Computed values

Formula, Space group, Case, Functional, Remark, Result
chalcopyrite ZnGeAs2, I-42d, Te on As's site, a hydrogen-like model (on r2SCAN's band mass), a hydrogen-like estimate, "HSE06 trap depth of the deepest defect level, relative to the nearest band edge 0.00 eV; ionisation energy of the Te donor (E_CBM − E_D) from HSE06 0.00 eV"
cadmium oxide (CdO), No. 225, fluorine at the oxygen position (F_O), a hydrogen-like model (on r2SCAN's band mass), a hydrogen-like estimate, "HSE06 trap depth of the deepest defect level, relative to the nearest band edge 0.01 eV; ionisation energy of the F donor (E_CBM − E_D) from HSE06 0.01 eV"